Computed values

Formula; Symmetry; Case; Method; Remark; Result
amorphous Si3N4, surface groups: 4.3 NH2/nm² + 4.3 NH/nm²; -; "reaction N-H* + HfCl4 → N-HfCl3* + HCl at a full inhibitor layer of acetylacetone (enol) (bound by Hacac + NH2* → C5H7O2* + NH3; 3.4 per nm²), supercell area 1.16 nm², p_gas = 10 Pa"; transition-state theory on rev-vdW-DF2//r2SCAN+rVV10; "not checked against measurements; an unconfirmed saddle; its edge-sharing tetrahedra may be unusually reactive; one patch of a glass that a learned potential made; the slab has a lower form; with estimated vibrations"; "common logarithm of the net per-site reaction rate in s⁻¹ at 150 °C, competition from other reactions ignored -23.9; common logarithm of the net per-site reaction rate in s⁻¹ at 250 °C, competition from other reactions ignored -19.0; common logarithm of the net per-site reaction rate in s⁻¹ at 350 °C, competition from other reactions ignored -16.2"
gas-phase dissociation Nb(NEt2)3 → Nb(NEt2)2 + NEt2; -; -; B2GP-PLYP-D3(BJ)//ωB97X-D3(BJ); not checked against measurements; BDE at 0 K 3.36 eV
the second transition state in the aqueous cleavage of the Ge-Ge bond of Ge(GeH3)(OH)2-GeH3 (a cluster model of germanium) by NH3; -; "3 further explicit waters, etchant at 1 mol/L, direct path with no adduct; at this point: H transfer"; ωB97M-V/SMD//B3LYP-D4; -; "IAO charge on the central Ge atom 1.30 e; leaving Ge atom charge (IAO) -0.11 e"
B2 RuAl; #221; point defect Ti_Al; DFT (PBEsol); not checked against measurements; "formation energy relative to the unstrained crystal at -1.5% hydrostatic volume strain 41 meV; formation energy relative to the unstrained crystal at +1.5% hydrostatic volume strain -38 meV; ΔEf at -2% biaxial strain in the (001) plane 68 meV; ΔEf at +2% biaxial strain in the (001) plane -41 meV; strain-induced shift in formation energy, uniaxial stress along [100], ε = -1% 11 meV; strain-induced shift in formation energy, uniaxial stress along [100], ε = +1% -8 meV"
AlN(10-10) with all Al on-top sites singly occupied by NH2 and all N on-top sites by H; -; "band of the antisymmetric Al-N stretch of NH bonded to three Al (mixed with the skeletal bend at NH bonded to three Al; one mode per cell) at the reacting site after the step N-H* + Hf(NEtMe)4 → N-Hf(NEtMe)3* + HNEtMe, cell covering 0.9 square nanometres"; r2SCAN+rVV10; "noisy force constants; the product may have lower forms"; ν̃_harm 684 cm-1
clean Pt(111); -; one impact of a neutral 6.8 eV Xe atom, incident angle 45° (0° = normal), undeflected path 0.44 Å from one Pt and 1.89 Å from a second, both in the top layer, sample at 0 K, depths referenced to the topmost host atom, negative outward; r2SCAN molecular dynamics; one trajectory, not a mean; "depth of the projectile at t = 130.1 fs -1.82 Å; depth of the projectile at t = 136.1 fs -1.83 Å; depth of the projectile at t = 194.8 fs -2.59 Å; depth of the projectile at t = 222.9 fs -3.05 Å; depth of the projectile at t = 251 fs -3.51 Å; depth of the projectile at t = 307.3 fs -4.43 Å"
HfZrO4; Pc; Ta on Hf's site, an ordered alloy, in its lowest form at each charge; HSE06 hybrid DFT; "the supercell may bias an open shell's anisotropy; not checked against measurements"; "ΔEf (q = 0) at a hydrostatic volume change ΔV/V0 = -1.5% -34 meV; ΔEf (q = 0) at a hydrostatic volume change ΔV/V0 = +1.5% 34 meV; formation enthalpy change of the defect in charge state 0 with -2% equibiaxial strain in the (001) plane -93 meV; formation enthalpy change of the defect in charge state 0 with +2% equibiaxial strain in the (001) plane 66 meV; ΔEf (q = 0) at -1% strain under uniaxial stress along [100] -20 meV; ΔEf (q = 0) at +1% strain under uniaxial stress along [100] 17 meV"
hexagonal wurtzite AlN with a cation-site Ti fraction of 2.08% and an anion-site C fraction of 2.08%; -; cell and ions relaxed to zero stress, one Al47TiCN47 SQS cell, single ferroelectric domain; r2SCAN+rVV10; -; "clamped-ion piezoelectric constant e33 -0.46 C/m²; e33^int 2.00 C/m²; unrelaxed-ion elastic constant C33 466 GPa"
bare C54-phase TiSi2(001); -; "reaction [C5H7O2]* + Hf(NMe2)4 → NMe2* + [C5H7O2]Hf(NMe2)3* (Hf(NMe2)4 = tetrakis(dimethylamido)hafnium) at a full inhibitor layer of acetylacetone (enol) (bound by Hacac → C5H7O2* + H*; 2.6 per nm²), cell footprint 1.57 nm²"; r2SCAN+rVV10; "not checked against measurements; other bonds change too; the slab has a lower form"; energy of the adsorbed products relative to the separated reactants 0.43 eV
amorphous In-Ga-Zn oxide (In:Ga:Zn = 5:1:3); -; "Ga atom (bonded to 5 O; 2.94 Å from the defect) at interstitial H (charge -1; as a hydroxyl; nearest metals Zn at 2.4 Å, In at 2.6 Å, Zn at 2.6 Å, In at 2.7 Å and Zn at 2.9 Å)"; HSE06 on r2SCAN geometries; "such values missed their lab check; a learned potential made the glass; it may ionize in a larger cell; metals trap two of the electrons, and in HSE06 such forms are almost never as stable as charge +1; includes a lasting rearrangement of the glass"; gallium-71 quadrupolar coupling C_Q -6.2 MHz
gaseous AlCpMe2; -; name: (cyclopentadienyl)dimethylaluminium; PBE0-D3(BJ)//ωB97X-D3(BJ); "not checked against measurements; the ion is at best metastable"; "electron affinity (adiabatic, anion rearranged) 0.05 eV; vertical photodetachment energy of the anion in its rearranged form 1.14 eV"
HBr precursor or reactant on an unpassivated β-Mo2N(001) surface; -; coverage 0.69 per nm², reacted: split into Br (on Mo) and H (on Mo), 1 Br-H bond opened; RPBE; "the same calculation in r2SCAN+rVV10 missed its lab check; the surface is metastable, as it has a lower form; other products may be lower"; reactive adsorption energy from the gas (negative if exothermic) -2.12 eV